According to HSE, ordered Sc0.75Al0.25N in No. 47 has a calculated largest gap near EF of 1.346 eV and a calculated occupied-unoccupied gap of 1.346 eV.

According to HSE, a Te_Si center (site 2 of 3) in open-framework Si (Si24) in No. 63 (1 in 36) has a calculated largest gap near EF of 0.681 eV, a calculated occupied-unoccupied gap of 0.000 eV and a max. atomic spin moment ms of 0.000 μB. When undoped Si (open-framework Si24, Cmcm) is measured, the band gap is 1.3 eV (quasidirect).